Simulation summary

## an O vacancy near the interface of SiO2 on Si(110), 0.1 Å into the Si from interface 1, total charge 0, reaction: Si-Si + H2 → Si-H + H-Si
RPBE + transition-state theory with a kT/h prefactor results
remark: one path at one site in one model; not checked against measurements
log₁₀ of the forward reaction rate (s⁻¹) including zero-point energy at 125 °C: -15.3
log₁₀ of the forward reaction rate (s⁻¹) including zero-point energy at 400 °C: -3.6
base-10 logarithm of the reverse rate constant (s⁻¹) including zero-point energy at 125 °C: -15.3
base-10 logarithm of the reverse rate constant (s⁻¹) including zero-point energy at 400 °C: -3.5

## Si₂=N• dangling bond at the interface of nitrided SiO2 with Si0.75Ge0.25(110) pseudomorphically strained to Si, 0.3 Å into the amorphous SiO2 from interface 2, total charge 0, reaction: N-H + H′2 → N-H′ + HH′
HSE06 + transition-state theory with a kT/h prefactor results
remark: one path at one site in one model; this method missed its lab check
log₁₀ of the forward reaction rate (s⁻¹) including zero-point energy at 125 °C: -26.6
log₁₀ of the forward reaction rate (s⁻¹) including zero-point energy at 400 °C: -10.2
base-10 logarithm of the reverse rate constant (s⁻¹) including zero-point energy at 125 °C: -26.5
base-10 logarithm of the reverse rate constant (s⁻¹) including zero-point energy at 400 °C: -10.2

## regular N atom near the interface of nitrided SiO2 on the polar faces of 4H-SiC, 1.2 Å into the amorphous SiO2 from interface 1, the Si face, (0001), of 4H-SiC against nitrided SiO2, total charge +1, reaction: H in a bond of the channel → H on the interface's N
HSE06 + transition-state theory with a kT/h prefactor results
remark: one path at one site in one model; not checked against measurements
log₁₀ of the forward reaction rate (s⁻¹) including zero-point energy at 125 °C: 9.3
log₁₀ of the forward reaction rate (s⁻¹) including zero-point energy at 400 °C: 11.0
base-10 logarithm of the reverse rate constant (s⁻¹) including zero-point energy at 125 °C: -13.2
base-10 logarithm of the reverse rate constant (s⁻¹) including zero-point energy at 400 °C: -2.3